DFT results

Task: estimate the DFT-HSE06 result for Pr3SbO7 in Cmcm.
Answer: crystal density 6.76 g/cm3 and E_hull (compound itself excluded from the hull) -58 meV per atom

Task: estimate the DFT-r2SCAN result for BiTa3O9 in P21/m.
Answer: optical permittivity ε_opt 5.51, lowest Γ-point optical vibrational wavenumber -64 cm-1 and highest phonon frequency at Γ with the non-analytical term correction 961 cm-1

Task: estimate the G0W0@r2SCAN result for gugiaite (Ca2BeSi2O7).
Answer: theoretical Eg,dir − Eg (G0W0, no excitonic effects) 0.30 eV

Task: estimate the r2SCAN+rVV10, against HSE06's band edges result for Br on the O site in Ta2W2O11 in R-3m.
Answer: donor CTL below the CB minimum 0.72 eV and distance of the deepest charge transition level from the closer band edge 0.72 eV

Task: estimate the DFT-r2SCAN result for LuAuGe in P63mc.
Answer: K0 107 GPa

Task: estimate the DFT-r2SCAN result for the CoIr (0001) surface in P-6m2 (remark: on the Co side of (0001), nearest to Co).
Answer: ΔE‡_diss(H2O*, r²SCAN) 0.70 eV, r²SCAN barrier height Eb for dissociative chemisorption of gaseous H2O 0.26 eV and r2SCAN transition-state energy for H2O dissociation 0.261 eV

Task: estimate the DFT-r2SCAN result for Ti3GeO8 in P2/m.
Answer: ε∞ (r2SCAN) 6.14

Q: What does r2SCAN+rVV10 give for SnSe2 in P21/c?
A: The crystal density is 4.60 g/cm3, the E_hull (compound itself excluded from the hull) is 86 meV per atom and the atomisation energy per atom is 3.31 eV atom⁻¹.
Experimentally, SnSe2 (P-3m1) has a cohesive energy of 3.03 eV per atom (heats of formation). Experimentally, SnSe2 (trigonal, P-3m1) has a density of 6.01 g/cm³.

Task: estimate the DFT-r2SCAN result for ZrAu2 in I4/mmm.
Answer: average vacancy-set energy 1.03 eV

Q: What does DFT-r2SCAN give for PbHf(BO3)2 in R-3?
A: The ΔEf is -2.73 eV atom⁻¹.

Task: estimate the DFT-r2SCAN result for LiAsO3 in R3c.
Answer: crystal density 5.04 g/cm3, E_hull (compound itself excluded from the hull) 148 meV per atom and atomisation energy per atom 4.14 eV atom⁻¹
In the lab, LiAsO3 (C2/c) shows a density of 3.66 g/cm³ (single crystal, pycnometry).

Q: What does DFT-r2SCAN give for the ZnGa10O16 (10-11) surface in R3m (remark: may be polar)?
A: The specific surface energy is 1.33 J/m^2.

Task: estimate the DFT-r2SCAN result for Ba2YFeO5 in P21/c.
Answer: net spin moment 0.00 μB/atom

Q: What does DFT-r2SCAN give for the (10-1) surface of Sc5TiN6 in C2/m?
A: The work function Φ is 2.55 eV.

Q: What does r2SCAN+rVV10, against HSE06's band edges give for Au on the Mg site in Mg3Se2S in Cc?
A: The donor CTL below the CB minimum is 3.12 eV, the EA − EV is 1.59 eV and the distance of the deepest charge transition level from the closer band edge is 1.59 eV.

Task: estimate the r2SCAN+U result for Mg4Fe3SnP16O48 in P-1 (remark: the magnetic order is undecided).
Answer: net spin moment 0.06 μB/atom

Task: estimate the BEEF-vdW result for Os2Al3 in I4/mmm (compare: mixture).
Answer: BEEF-vdW formation energy -0.492 eV atom⁻¹, σ(ΔEf) over the BEEF-vdW ensemble 0.090 eV atom⁻¹, spread of ΔE = E − E(competing-phase mixture) 23 meV per atom and fraction of the ensemble in which it is lower in energy than the mixture of competing phases 27 %

Q: What does DFT-r2SCAN give for Hf2PdAl3 in P63/mmc?
A: The ΔEf is -0.68 eV atom⁻¹.

Task: estimate the DFT-r2SCAN result for the neutral N vacancy in Ga2Zr5N3 in R-3m (N-rich conditions).
Answer: E_f 3.93 eV

Q: What does DFT-r2SCAN give for Heusler Rh2MnGe in Fm-3m?
A: The K0 is 208 GPa.

Q: What does r2SCAN+rVV10 give for BaAs2Se4 in P21/c?
A: The crystal density is 5.15 g/cm3, the E_hull (compound itself excluded from the hull) is 10 meV per atom and the atomisation energy per atom is 3.56 eV atom⁻¹.

Q: What does DFT-r2SCAN give for SrCaCdP2 in Cmc21?
A: The net spin moment is 0.00 μB/atom.

Q: What does DFT-HSE06 give for AuSbS in Pnma?
A: The theoretical bandgap is 0.00 eV.

Task: estimate the the study of doping limits (r2SCAN+rVV10, against HSE06's band edges) result for ZnAlAsSe in R3m.
Answer: n-type Fermi-level pinning position below the conduction band edge 0.58 eV, p-type pinning energy relative to the VBM 0.36 eV and lesser of the p-type doping limit above EV and the n-type doping limit below EC 0.36 eV